tetragonal LaInOSe$_{2}$(101) surface (P4/nmm, tetragonal), thickness t = 7.8 Å
functional: MACE-MPA-0 (machine-learned potential)
γ$_{surf}$: 0.46 J m-2

trigonal Hf$_{4}$CN$_{3}$(10$\bar{1}$0) surface (P$\bar{3}$m1, trigonal), thickness t = 5.5 Å
functional: HSE06
average DOS within approximately ±0.2 eV of the Fermi level: 0.516 states/eV per atom

monoclinic CoNi$_{2}$Sn$_{4}$(001) surface (C2/m, monoclinic), thickness t = 10.0 Å
functional: r2SCAN
work function φ: 4.17 eV

Ru2Al3 (I4/mmm)
functional: LDA
average DOS within approximately ±0.4 eV of the Fermi level: 0.345 states/eV per atom

In8Al, (100) film, about 10 Å thick, with Ga for the outermost In
functional: r2SCAN
average DOS within approximately ±0.2 eV of the Fermi level: 0.422 states/eV per atom

PdAu8 (I4/mmm)
functional: PET-MAD-S 1.6 (machine-learned potential)
ΔH$_{f}$: -0.04 eV atom⁻¹

tetragonal YbMnSb$_{2}$ (P4/nmm, tetragonal), neutral antisite Mn on the Sb sublattice (Mn$_{\mathrm{Sb}}$) (4-fold site), 32 atoms/cell
functional: PBEsol+SOC
remark: doubtful; 4f moments left out
net spin magnetic moment per cell: 2.762 μB
maximum local spin moment: 3.375 μB
largest orbital moment magnitude on any atom: 0.057 μB

Sc7AlN8 (P2/m), O substituting for N (site 3 of 4), 1 in 16
functional: HSE06
computed largest spacing between adjacent energy levels near the Fermi level: 1.097 eV
computed ε(lowest unoccupied) − ε(highest occupied): 0.000 eV